[rev-vdW-DF2] the reaction SiH3Cl* → SiH3* + Cl* on Si-terminated IrSi(011) (axes b < a < c) precovered with 5.1 F per nm², 1.57 nm² cell: Si-Cl separation at the saddle point for the dissociating bond = 2.59 Å, imaginary frequency of the transition state (magnitude, rigid slab) = 135 1/cm, Q_ads^TS (Bader, net) = 0.09 e, E_ZPE(TS) − E_ZPE(IS) = 0.01 eV